Computed values

We ran r2SCAN meta-GGA on CSi$_{3}$ (space group #156) and found that its D(E) averaged from about 0.2 eV below to about 0.2 eV above E$_{F}$ is 0.201 states/eV per atom and its average electron speed at the Fermi level is 5.583 10⁵ m/s.